Task: estimate the revPBE result for the (010) surface of monoclinic HfO2 (P21/c) (7.7 Å film).
Answer: valence band maximum below the vacuum level 3.5 eV

Q: What does HSE06+D3(BJ) give for an atomically thin sheet of Sb2Te3 (R-3m) (3-layer stack)?
A: The valence band maximum below the vacuum level is 4.8 eV.

Task: estimate the HSE06 result for an atomically thin sheet of BN (P-6m2) (2-layer stack) (remark: doubtful).
Answer: valence band maximum below the vacuum level 6.7 eV

Q: What does HSE06@PBE give for the (110) surface of Ga3P2As (Cmc21) (11.4 Å film)?
A: The valence band maximum below the vacuum level is 5.6 eV.

Measurements on MgO (Fm-3m) find an ionisation energy of 6.7 eV (MIES).
Task: estimate the r2SCAN+rVV10 result for zinc-blende MgO (110) (t_film = 8.0 Å).
Answer: valence band maximum below the vacuum level 5.7 eV

Q: What does PBE give for an atomically thin sheet of Hf3S4Se2?
A: The valence band maximum below the vacuum level is 6.3 eV.

Task: estimate the HSEsol result for AsHgK (11-20) (P63/mmc) (t_film = 9.0 Å).
Answer: valence band maximum below the vacuum level 4.3 eV

Task: estimate the PBE result for GeO4Sn (110) (I41md) (t_film = 9.4 Å).
Answer: valence band maximum below the vacuum level 7.9 eV

Q: What does r2SCAN give for rutile GeO2 (110) (t_film = 12.5 Å)?
A: The valence band maximum below the vacuum level is 8.3 eV.

Q: What does PBEsol give for the (11-20) surface of GaAl2PAs2 (P3m1) (7.9 Å film)?
A: The valence band maximum below the vacuum level is 5.4 eV.

Q: What does HSE06 give for the (11-20) surface of InScNP (R3m) (7.5 Å film)?
A: The valence band maximum below the vacuum level is 5.3 eV.

Task: estimate the PBEsol result for the (100) surface of Cs2S3 (Cmc21) (11.4 Å film).
Answer: valence band maximum below the vacuum level 4.3 eV

Task: estimate the r2SCAN+D3(BJ) result for an atomically thin sheet of BiSSbTe2 (R3m) (1-layer) (remark: doubtful).
Answer: valence band maximum below the vacuum level 5.3 eV

Task: estimate the TPSS result for AlInN2 (11-20) (P3m1) (t_film = 9.8 Å).
Answer: valence band maximum below the vacuum level 5.1 eV

Task: estimate the PBEsol result for Al5As3P2 (100) (I-4m2) (t_film = 4.0 Å).
Answer: valence band maximum below the vacuum level 5.6 eV

Task: estimate the LDA result for AsClMg2 (11-20) (R3m) (t_film = 10.9 Å).
Answer: valence band maximum below the vacuum level 4.7 eV

Q: What does PBE give for an atomically thin sheet of 2H-Te2W (2-layer stack)?
A: The valence band maximum below the vacuum level is 4.6 eV.

Q: What does PBEsol give for AlBaHSi (11-20) (P3m1) (t_film = 10.8 Å)?
A: The valence band maximum below the vacuum level is 3.7 eV.

Task: estimate the PBEsol result for a (11-20) film of GeTe (about 10 Å thick, with Sn for the outermost Ge).
Answer: valence band maximum below the vacuum level 4.2 eV

Q: What does PBE+D3(BJ) give for an atomically thin sheet of InS (P-6m2) (2-layer stack)?
A: The valence band maximum below the vacuum level is 6.1 eV.

Task: estimate the LDA result for the (11-20) surface of SnSi2Ge3 (P3m1) (6.2 Å film, hydrogen-capped).
Answer: valence band maximum below the vacuum level 4.8 eV

Task: estimate the r2SCAN+rVV10 result for a sheet of CrSiTe3 (R-3) (2 layers).
Answer: valence band maximum below the vacuum level 5.2 eV

Q: What does HSEsol give for Al2As3In (010) (Imm2) (t_film = 12.4 Å)?
A: The valence band maximum below the vacuum level is 5.6 eV.

Task: estimate the rev-vdW-DF2 result for β-NaFeO2-type InLiSe2 (010) (t_film = 4.2 Å).
Answer: valence band maximum below the vacuum level 6.3 eV

In the lab, Bi2Te3 (R-3m) shows an ionisation energy of 5.3 eV (photoemission threshold).
Task: estimate the HSE06@PBE result for an atomically thin sheet of Bi2Te3 (R-3m) (1-layer).
Answer: valence band maximum below the vacuum level 5.6 eV

Q: What does PBEsol give for the (001) surface of Co2SbAsSe2 (P21) (17.4 Å film)?
A: The valence band maximum below the vacuum level is 4.8 eV.

Q: What does revTPSS give for diamond cubic Si (111) (H-passivated thin film, t = 6.3 Å)?
A: The valence band maximum below the vacuum level is 5.0 eV.

Measurements on OSn (P4/nmm) find an ionisation energy of 4.65 eV (film, p-type, measured in air, photoelectron spectroscopy in air).
Task: estimate the PBEsol result for an atomically thin sheet of romarchite (OSn) (4-layer stack).
Answer: valence band maximum below the vacuum level 4.3 eV

Q: What does HSE06@PBE give for GeO4Si (010) (P21/c) (t_film = 6.6 Å)?
A: The valence band maximum below the vacuum level is 9.9 eV.

Q: What does TPSS give for Mg6SiSn2 (001) (Immm) (t_film = 21.0 Å)?
A: The valence band maximum below the vacuum level is 3.9 eV.

Task: estimate the r2SCAN+D3(BJ) result for a sheet of SiS2 (P42/nmc) (1 layer).
Answer: valence band maximum below the vacuum level 5.8 eV

Q: What does PBEsol give for the (11-20) surface of Cs2FI (R-3m) (4.8 Å film)?
A: The valence band maximum below the vacuum level is 4.8 eV.